compound & symmetry & system & functional & remark & result & experiment \\
\hline
Sc$_{3}$Al$_{2}$N$_{5}$ & C2/m, #12 & - & r2SCAN meta-GGA & doubtful: it includes the strain energy of another functional's geometry & formation energy from the elements -1.82 eV per atom & - \\
ferroelectric orthorhombic HfO$_{2}$ & - & (100) facet, slab thickness = 5.2 Å & HSE06@PBE & - & E$_{vac}$ − E$_{CBM}$ 2.74 eV & HfO2 (phase not stated): electron affinity = 2.7 eV \\
Ge$_{3}$Si$_{5}$C$_{4}$ & Pm, #6 & - & DFT (PBEsol) & - & mean density of states in a window of roughly ±0.4 eV centred on E$_{F}$ 0.177 states/eV per atom & - \\
SnO & Pmn21 & sheet, 1 layer & optB88-vdW & - & VBM depth below vacuum 5.51 eV & SnO (P4/nmm): ionisation energy = 4.65 eV (film, p-type, measured in air, photoelectron spectroscopy in air) \\